Computed values

We ran r2SCAN on r2SCAN+rVV10 geometries on the reaction Si-CH3 + HBr → Si-Br + CH4 of one molecule with one Si-CH3 bond in methyl-terminated OSG (SiCOH) with Me/Si ≈ 0.33 (Si30C10O55H30 cell) (at one 1.84 Å bond picked for a low product, with the attacked Si bonded to 3 O and 1 C, and the leaving C to 3 H and 1 Si at angles of 111°, 111° and 111° to the bond) (remark: barely checked against measurements; the glass is a bond-switching model; probably about 0.2 eV too low, to judge by coupled cluster on molecules) and found that its transition-state energy (relative to the free gas and the empty glass) is 1.92 eV and its activation barrier (from the molecule's lowest state beside the bond) is 2.14 eV.